Computed values

marcasite-type RuAs$_{2}$ in #58 | HSE06 hybrid DFT | theoretical least direct gap: 1.57 eV | theoretical band gap with spin-orbit coupling: 0.97 eV [experiment: optical gap = 0.8 eV (300 K, direct, approximate)]
Ca4H6O in P42/nmc | HSE06 hybrid DFT | theoretical least direct gap: 4.17 eV | density: 1.91 g/cm³ | energy above competing phases: 23 meV/atom
Sc$_{2}$Se$_{2}$O$_{10}$Te in #14 | HSE06 hybrid DFT | theoretical least direct gap: 5.48 eV
SiSeS in #12 | HSE06 hybrid DFT | theoretical least direct gap: 3.54 eV
FeAcO$_{3}$ in #221 | r²SCAN+U | theoretical least direct gap: 2.88 eV
olivine-type Mn$_{2}$SiS$_{4}$ | HSE06 hybrid DFT | theoretical least direct gap: 2.52 eV
Rb$_{3}$CO$_{3}$F in #167 | HSE06 hybrid DFT | theoretical least direct gap: 5.39 eV
Fe$_{4}$Ba$_{4}$O$_{11}$ in #1 | HSE06 hybrid DFT | theoretical least direct gap: 1.89 eV